Computed values

Within PBEsol on r²SCAN geometries, iridium diffusion by exchange with a vacancy in vanadium nitride (space group P6̄m2, No. 187) (N-site substitutional–vacancy pair, vacancy also on the N site) (remark: not checked against measurements; an upper bound; activation energies built on it missed their lab check) is found to have an activation energy for migration in three dimensions of 3.88 eV and an energy of the highest solute–vacancy exchange transition state above the lowest-energy solute–vacancy pair of 1.20 eV.